DFT results

hexagonal MoTiN2 (P-6m2), +0.8% biaxial strain in the (0001) plane by LAK → DOS within ~0.4 eV of EF 0.281 states/eV per atom
LaTe3, 2D sheet by PBEsol → unit-cell parameter a 3.992 angstrom, lattice constant b 6.281 angstrom, geometric thickness (center to center of the outermost atoms) 7.612 angstrom
Co3Ni2Si10 (C2/m) by r²SCAN+rVV10 (remark: doubtful: it includes the strain energy of another functional's geometry) → E_f -0.44 eV atom⁻¹
orthorhombic SnGeO4(0 1 0) surface (P21212), 7.7 Å thin film by PBE → conduction band minimum below the vacuum level 6.11 eV
rhombohedral Fe3Mn (R-3m) by PBEsol (remark: doubtful) → DOS within ~0.2 eV of EF 1.632 states/eV per atom, mean Fermi speed 3.080 10⁵ m/s
trigonal NiTeSe (P3m1) by PBEsol → DOS within ~0.4 eV of EF 0.479 states/eV per atom
Ni2Al3, (0001)-oriented film, ca. 10 Å thick by PW91 → vacuum work function 3.87 eV
tetragonal Zr2Si(1 0 1) surface (I4/mcm), 6.2 Å thin film by PBEsol → vacuum work function 3.35 eV
Hf3Se5S, Te substituting for S in a sheet, 1 in 4 by r2SCAN → calculated largest Eg near the Fermi energy 0.976 eV, calculated HOMO-LUMO gap 0.976 eV
B2 NiAl (Pm-3m), (110) surface, 6.1 Å film by LDA → DOS within ~0.2 eV of EF 0.532 states/eV per atom
orthorhombic Mg3SSeTe(1 0 0) surface (Imm2), 6.4 Å thin film by r2SCAN (remark: doubtful: it includes the strain energy of another functional's geometry) → surface energy 0.52 J m⁻²
tetragonal GeSi3O8 (P-4), boron dopant on a silicon site (BSi) (site 1 of 2), 1 of 6 replaced by PBE+D3 → calculated largest Eg near the Fermi energy 4.720 eV, calculated HOMO-LUMO gap 0.283 eV